amorphous InGaZnO4, O atom (neighbours Ga at 1.84 Å (which has 5 O), In at 2.09 Å (5 O), In at 2.13 Å (6 O); 2.51 Å from the defect) at interstitial H (charge -1; as H on metal; nearest metals Ga at 1.8 Å, In at 2.0 Å, Ga at 2.9 Å, In at 2.9 Å and In at 3.0 Å) by r²SCAN (remark: not checked against measurements; a learned potential made the glass; usually not the lowest form at this charge; without the cell's charged background, about 0.2 eV higher per unit of positive charge; with the core hole its sign may differ) → initial-state contribution to the O 1s binding energy shift from the average over O atoms in the defect-free film -0.42 eV, initial-state ΔBE(O 1s) vs. the same atom without the defect -0.92 eV